Calculated properties

- bare Cu(110), reaction Ru(tmm)(CO)3 → Ru(CO)3* + tmm* (Ru(tmm)(CO)3 = tricarbonyl(trimethylenemethane)ruthenium), 1.08 nm² cell, gas at 10 Pa: transition-state theory on optB88-vdW//r2SCAN+rVV10 (remark: r2SCAN+rVV10 missed its lab check on sticking probabilities; a higher saddle may lie on the way; crowded by its periodic images) log10(k_−1/s⁻¹) for the reverse step at 250 °C 7.0
- amorphous HfO2 with 6.7 OH per nm², reaction HfCl4 → HfCl3* + Cl* at a full inhibitor layer of butanoic acid (bound by nPrCOOH + OH* → C4H7O2* + H2O; 5.0 per nm²), 1.19 nm² cell, gas at 10 Pa: transition-state theory on HSE06-D3(BJ)//r2SCAN+rVV10 (remark: not checked against measurements; from a constrained structure, not a true saddle; in the adsorbed product the ligand only bridges to the surface; one patch of a glass that a learned potential made; other bonds change too; the inhibitors move aside, over an unknown barrier; the top may be a constrained point on the way into the layer; the top of the way in, as none of the reaction's own was located; with estimated vibrations) log10(k_−1/s⁻¹) for the reverse step at 250 °C -1.6
- bare TiN(100), reaction Mo(CO)6 → Mo(CO)5* + CO* at a full inhibitor layer of ethanol (bound by EtOH → C2H5O* + ½ H2; 6.7 per nm²), 1.78 nm² cell, gas at 10 Pa: transition-state theory on r2SCAN+rVV10 (remark: not checked against measurements; from a constrained structure, not a true saddle; with estimated vibrations) log10(k_−1/s⁻¹) for the reverse step at 250 °C 3.2
- clean (110) facet of W, reaction Mo(NMe2)4 → C8H23MoN4* + H* (by C-H scission; Mo(NMe2)4 = tetrakis(dimethylamido)molybdenum) at a full inhibitor layer of aniline (bound by aniline → C6H6N* + ½ H2; 2.7 per nm²), less one molecule per cell,, A = 1.48 nm², P = 10 Pa: transition-state theory on rev-vdW-DF2//r2SCAN+rVV10 (remark: not checked against measurements; an unconfirmed saddle; with estimated vibrations) log10(k_−1/s⁻¹) for the reverse step at 250 °C 0.2, log10 of the reactive sticking probability at 250 °C -8.2
- clean (110) facet of Mo, reaction MoF6 → MoF4* + F* + F* at a full inhibitor layer of aniline (bound by aniline → C6H6N* + ½ H2; 2.6 per nm²), A = 1.54 nm², P = 10 Pa: transition-state theory on r2SCAN+rVV10 (remark: not checked against measurements; each molecule is taken to wait as the bound ion; the inhibitors move aside, over an unknown barrier; with estimated vibrations) log10(k_−1/s⁻¹) for the reverse step at 400 °C 2.8
- a-MoO3 with 4.1 OH/nm² (Mo native oxide model), reaction Ru(tmm)(CO)3 → Ru(tmm)(CO)2* + CO (Ru(tmm)(CO)3 = tricarbonyl(trimethylenemethane)ruthenium) at a full inhibitor layer of pyridine (bound by pyridine → C5H4N* + H*; 2.0 per nm²), A = 1.46 nm², P = 10 Pa: transition-state theory on optB88-vdW//r2SCAN+rVV10 (remark: not checked against measurements; its electronic state is in doubt; one patch of a glass that a learned potential made; with estimated vibrations) log10(k_−1/s⁻¹) for the reverse step at 250 °C 9.3, Arrhenius activation energy of the gaseous product's desorption step, 250 °C 0.34 eV, decadic logarithm of the rate constant for release of the gaseous product from the surface in s⁻¹ at 250 °C 10.9, log10 of the reactive sticking probability at 250 °C -10.0
- amorphous Al2O3 with 7.2 OH per nm², reaction O-H* + MoO2(acac)2 → O-MoO2(acac)* + Hacac (MoO2(acac)2 = bis(acetylacetonato)dioxomolybdenum) at a full inhibitor layer of bis(dimethylamino)dimethylsilane (bound by SiMe2(NMe2)2 + H* → SiC4H12N* + C2H7N; 1.8 per nm²), 1.11 nm² cell, gas at 10 Pa: transition-state theory on r2SCAN+rVV10 (remark: not checked against measurements; a higher saddle may lie on the way; an unconfirmed saddle; one patch of a glass that a learned potential made; the slab has a lower form; with estimated vibrations) log10(k_−1/s⁻¹) for the reverse step at 250 °C -1.0, log10 of the reactive sticking probability at 250 °C -9.7
- clean (0001) facet of Ru, reaction C7H5O* + H2 → benzaldehyde + H* at a full inhibitor layer of benzaldehyde (bound by benzaldehyde → C7H5O* + ½ H2; 2.5 per nm²), A = 1.57 nm², P = 10 Pa: transition-state theory on r2SCAN+rVV10 (remark: this method missed its lab check on layers' densities and losses) log10(k_−1/s⁻¹) for the reverse step at 250 °C 7.2, Arrhenius activation energy of the gaseous product's desorption step, 250 °C 3.29 eV, log10(A_des / s⁻¹) for the gaseous product at 250 °C 20.0, decadic logarithm of the rate constant for release of the gaseous product from the surface in s⁻¹ at 250 °C -11.7, log10 of the reactive sticking probability at 250 °C -21.1
- amorphous WO3 surface bearing 4.1 OH groups per square nanometer, a model of the native oxide on W metal, reaction O-H* + MoO2Cl2 → O-MoO2Cl* + HCl at a full inhibitor layer of trimethoxy(propyl)silane (bound by Si(nPr)(OMe)3 + H* → SiC5H13O2* + CH4O; 2.0 per nm²), A = 1.46 nm², P = 10 Pa: transition-state theory on optB88-vdW//r2SCAN+rVV10 (remark: not checked against measurements; a product has no bond to the surface, and might desorb; a surface atom is drawn up, over an unknown barrier; from a constrained structure, not a true saddle; one patch of a glass that a learned potential made; with estimated vibrations) log10(k_−1/s⁻¹) for the reverse step at 400 °C 9.7
- bare cubic-phase TaN(100) with a distortion, reaction MoOCl4 → MoOCl3* + Cl*, A = 1.54 nm², P = 10 Pa: transition-state theory on rev-vdW-DF2//r2SCAN+rVV10 (remark: this method missed its lab check on sticking probabilities; a structure isn't fully relaxed; its electronic state is in doubt; other bonds change too; the ideal slab's distortion is peculiar to this cell) log10(k_−1/s⁻¹) for the reverse step at 250 °C 3.8, log10 of the reactive sticking probability at 250 °C 0.0
- clean (0001) facet of Co, reaction Ru(acac)3 → C15H20O6Ru* + H* (by C-H scission; Ru(acac)3 = tris(acetylacetonato)ruthenium), A = 1.47 nm², P = 10 Pa: transition-state theory on optB88-vdW//r2SCAN+rVV10 (remark: r2SCAN+rVV10 missed its lab check on sticking probabilities; a higher saddle may lie on the way; with estimated vibrations) log10(k_−1/s⁻¹) for the reverse step at 250 °C 7.2, log10 of the reactive sticking probability at 250 °C 0.0